Q: What does MACE-MPA-0 (machine-learned potential) give for orthorhombic Ru₅Ga₃ (Cmmm, no. 65)?
A: The V/N is 14 Å^3/atom.